Computed values

Ag<sub>2</sub>SiSe<sub>3</sub> (Cc, monoclinic)
functional: r²SCAN+rVV10 and r²SCAN
remark: signs depend on the cell's orientation
d11 coefficient: -0.6 pC/N
d12 coefficient: 1.0 pC/N
d13 coefficient: 2.1 pC/N
d15 coefficient: -6.7 pC/N
d24 coefficient: -4.6 pC/N
d26 coefficient: 2.5 pC/N

Ir<sub>3</sub>Ba<sub>2</sub>O<sub>8</sub> (C2/m, monoclinic)
functional: DFT-r2SCAN
energy above the convex hull: 42 meV per atom
cohesive energy: 5.29 eV/atom
mass density: 8.27 g/cc
spin-orbit-corrected formation energy per atom: -1.606 eV/atom

Sr3MnN3 (P63/m)
functional: DFT-r2SCAN
square root of the c-axis mean-square displacement (MSD) of Sr at 298 K: 0.084 Å
rms thermal displacement of Sr atoms normal to the c axis at 298 K: 0.095 Å
square root of the c-axis mean-square displacement (MSD) of Mn at 298 K: 0.077 Å
rms thermal displacement of Mn atoms normal to the c axis at 298 K: 0.077 Å
square root of the c-axis mean-square displacement (MSD) of N at 298 K: 0.098 Å
rms thermal displacement of N atoms normal to the c axis at 298 K: 0.096 Å

rutile lead dioxide, electrons
functional: r²SCAN + spin-orbit coupling
remark: The undoped crystal's own electrons and holes change the coefficient by 10 μV/K or more up to 10²⁰ per cm³ at 300 K, up to 10²⁰ at 600 K and up to 10²⁰ at 900 K, and the second set's often at heavier doping and lower temperature too. Those values hang on the overlap, and on giving electrons and holes the same relaxation time. r2SCAN can close a real gap
peak τ-scaled power factor σS²/τ at 300 K: 3.1 ×10¹⁰ W/(m K² s)
peak τ-scaled power factor σS²/τ at 600 K: 2.9 ×10¹⁰ W/(m K² s)
peak τ-scaled power factor σS²/τ at 900 K: 5.5 ×10¹⁰ W/(m K² s)